formula  space group  system  functional  remark  result
4H-SiC  -  P on the C site neighboring vanadium on the Si site, 4H polytype, charge 0, C3v symmetry, atom: the defect's P, with 3 Si and 1 V as neighbours  HSE06 at r²SCAN's lattice  -  highest single-atom vibrational wavenumber with all other atoms frozen 460 cm⁻¹
cubic diamond (C)  -  O_C–O_C center, charge -2, C2h symmetry, atom: the other of the defect's two O, with 2 C as neighbours  DFT-r2SCAN  -  highest single-atom vibrational wavenumber with all other atoms frozen 970 cm⁻¹; Einstein-oscillator wavenumber ν̃_E for one atom vibrating along its second-stiffest axis in an otherwise rigid lattice 785 cm⁻¹; single-atom vibrational frequency in the softest direction with all other atoms frozen 448 cm⁻¹
corundum (Al₂O₃)  -  Cl_O–Si_Al center, charge 0, C1 symmetry, atom: the defect's Si, with 3 O as neighbours  DFT-r2SCAN  -  highest single-atom vibrational wavenumber with all other atoms frozen 554 cm⁻¹; Einstein-oscillator wavenumber ν̃_E for one atom vibrating along its second-stiffest axis in an otherwise rigid lattice 541 cm⁻¹; single-atom vibrational frequency in the softest direction with all other atoms frozen 502 cm⁻¹
zincblende GaAs  F-43m  Nᵢ, charge -1, Cs symmetry, atom: the defect's N, with 1 As and 2 Ga as neighbours  DFT-r2SCAN  -  highest single-atom vibrational wavenumber with all other atoms frozen 772 cm⁻¹; Einstein-oscillator wavenumber ν̃_E for one atom vibrating along its second-stiffest axis in an otherwise rigid lattice 588 cm⁻¹; single-atom vibrational frequency in the softest direction with all other atoms frozen 139 cm⁻¹
wurtzite GaN  P63mc  B on Ga's site next to interstitial N, charge +1, Cs symmetry, atom: the defect's N, with 1 N, 1 B and 1 Ga as neighbours  DFT-r2SCAN  -  highest single-atom vibrational wavenumber with all other atoms frozen 1092 cm⁻¹; Einstein-oscillator wavenumber ν̃_E for one atom vibrating along its second-stiffest axis in an otherwise rigid lattice 485 cm⁻¹; single-atom vibrational frequency in the softest direction with all other atoms frozen 361 cm⁻¹
wurtzite ZnO  -  Ag_Zn–Na_Zn center, charge -1, Cs symmetry, atom: the defect's Na, with 4 O as neighbours  HSE06 at r²SCAN's lattice  -  highest single-atom vibrational wavenumber with all other atoms frozen 290 cm⁻¹
zincblende AlAs  -  Be_Al–Si_Al center, charge 0, Cs symmetry, atom: the defect's Be, with 4 As as neighbours  DFT-r2SCAN  -  highest single-atom vibrational wavenumber with all other atoms frozen 455 cm⁻¹; Einstein-oscillator wavenumber ν̃_E for one atom vibrating along its second-stiffest axis in an otherwise rigid lattice 442 cm⁻¹; single-atom vibrational frequency in the softest direction with all other atoms frozen 403 cm⁻¹
ZrHfO₄  Pc  W_Hf–Hᵢ center, polar orthorhombic phase, Hf and Zr in alternate (001) planes, charge +1, C1 symmetry, atom: the defect's H, with 1 O, 1 W and 1 Zr as neighbours  DFT-r2SCAN  -  highest single-atom vibrational wavenumber with all other atoms frozen 3461 cm⁻¹; Einstein-oscillator wavenumber ν̃_E for one atom vibrating along its second-stiffest axis in an otherwise rigid lattice 986 cm⁻¹; single-atom vibrational frequency in the softest direction with all other atoms frozen 778 cm⁻¹
wurtzite AlN  P63mc  B on Al's site next to Li on Al's site, charge -1, C1 symmetry, atom: the defect's Li, with 4 N as neighbours  DFT-r2SCAN  further local modes may be missing  highest single-atom vibrational wavenumber with all other atoms frozen 549 cm⁻¹; Einstein-oscillator wavenumber ν̃_E for one atom vibrating along its second-stiffest axis in an otherwise rigid lattice 510 cm⁻¹; single-atom vibrational frequency in the softest direction with all other atoms frozen 359 cm⁻¹
diamond-cubic Ge  -  As_Ge–B_Ge center, at the measured lattice, charge 0, C3v symmetry, atom: the defect's B, with 3 Ge and 1 As as neighbours  DFT-r2SCAN  -  highest single-atom vibrational wavenumber with all other atoms frozen 521 cm⁻¹; Einstein-oscillator wavenumber ν̃_E for one atom vibrating along its second-stiffest axis in an otherwise rigid lattice 520 cm⁻¹; single-atom vibrational frequency in the softest direction with all other atoms frozen 453 cm⁻¹
cubic Sc₂O₃  -  Hᵢ–Hᵢ center, charge 0, C1 symmetry, atom: the other of the defect's two H, with 1 H and 3 Sc as neighbours  DFT-r2SCAN  the structure may be metastable in r2SCAN  highest single-atom vibrational wavenumber with all other atoms frozen 3036 cm⁻¹; Einstein-oscillator wavenumber ν̃_E for one atom vibrating along its second-stiffest axis in an otherwise rigid lattice 1007 cm⁻¹; single-atom vibrational frequency in the softest direction with all other atoms frozen 700 cm⁻¹
HfO₂  Pca2₁  C_O–C_O center, charge -1, at a 4-fold site of O, C1 symmetry, atom: one of the defect's two C, with 1 C and 4 Hf as neighbours  DFT-r2SCAN  -  highest single-atom vibrational wavenumber with all other atoms frozen 823 cm⁻¹; Einstein-oscillator wavenumber ν̃_E for one atom vibrating along its second-stiffest axis in an otherwise rigid lattice 772 cm⁻¹; single-atom vibrational frequency in the softest direction with all other atoms frozen 435 cm⁻¹